When Cd replacing Si (Cd_Si) in 4H-SiC (Wyckoff 2b site, 4-fold coordinated by C, mean neighbour distance 1.89 Å) is calculated with r2SCAN meta-GGA (remark: the spin is unsure; this charge state isn't settled), the local moment on the Cd atom (charge +1, in its PAW sphere) is 0.21 μB.